crystal & symmetry & case & theory & remark & result \\
\hline
4H-silicon carbide & - & point defect Mg_C, 4H polytype, quasi-cubic (k) C site, charge +2, 2 unpaired electrons, Mg relaxed off the site & HSE & its small supercell probably lowers the symmetry; from a small supercell, whose images affect the defect strongly & minimum principal value of the onsite force-constant tensor Φ_ii of the magnesium atom 6.4 eV/Å²; intermediate principal value of the onsite force-constant tensor Φ_ii of the magnesium atom 6.4 eV/Å²; on-site IFC of Mg (stiffest axis) 19.1 eV/Å² \\
indium gallium zinc oxide & R3m & point defect Mg_i, ordered model, charge +2 & r²SCAN & - & minimum principal value of the onsite force-constant tensor Φ_ii of the magnesium atom 9.5 eV/Å²; intermediate principal value of the onsite force-constant tensor Φ_ii of the magnesium atom 12.4 eV/Å²; on-site IFC of Mg (stiffest axis) 12.4 eV/Å² \\
c-indium(III) oxide & - & point defect Mg_i, charge +2 & GGA-PBEsol & - & minimum principal value of the onsite force-constant tensor Φ_ii of the magnesium atom 9.9 eV/Å²; intermediate principal value of the onsite force-constant tensor Φ_ii of the magnesium atom 9.9 eV/Å²; on-site IFC of Mg (stiffest axis) 11.2 eV/Å² \\
monoclinic hafnia & - & point defect Mg_Hf, charge -2 & r²SCAN & - & minimum principal value of the onsite force-constant tensor Φ_ii of the magnesium atom 6.7 eV/Å²; intermediate principal value of the onsite force-constant tensor Φ_ii of the magnesium atom 8.1 eV/Å²; on-site IFC of Mg (stiffest axis) 9.5 eV/Å² \\
cubic diamond (carbon) & - & point defect Mg_C, charge +1, 3 unpaired electrons & GGA-PBEsol & from a small supercell, whose images affect the defect strongly & minimum principal value of the onsite force-constant tensor Φ_ii of the magnesium atom 22.6 eV/Å²; intermediate principal value of the onsite force-constant tensor Φ_ii of the magnesium atom 24.0 eV/Å²; on-site IFC of Mg (stiffest axis) 24.0 eV/Å² \\
wurtzite gallium nitride & - & point defect Mg_i, charge +2 & r²SCAN & - & minimum principal value of the onsite force-constant tensor Φ_ii of the magnesium atom 12.3 eV/Å²; intermediate principal value of the onsite force-constant tensor Φ_ii of the magnesium atom 18.2 eV/Å²; on-site IFC of Mg (stiffest axis) 18.2 eV/Å² \\
wurtzite beryllium oxide & - & point defect Mg_Be, neutral & r²SCAN & - & minimum principal value of the onsite force-constant tensor Φ_ii of the magnesium atom 19.7 eV/Å²; intermediate principal value of the onsite force-constant tensor Φ_ii of the magnesium atom 23.6 eV/Å²; on-site IFC of Mg (stiffest axis) 23.6 eV/Å² \\
wurtzite indium nitride & P63mc & point defect Mg_In, charge -1 & HSE & - & minimum principal value of the onsite force-constant tensor Φ_ii of the magnesium atom 9.5 eV/Å²; intermediate principal value of the onsite force-constant tensor Φ_ii of the magnesium atom 10.1 eV/Å²; on-site IFC of Mg (stiffest axis) 10.1 eV/Å² \\
cubic indium phosphide & F-43m & point defect Mg_In, charge -1 & GGA-PBEsol & - & Mg self-force constant (same in all directions) 6.5 eV/Å² \\
zinc-blende GaP & F-43m & interstitial Mg, charge +2 & HSE & - & Mg self-force constant (same in all directions) 9.1 eV/Å² \\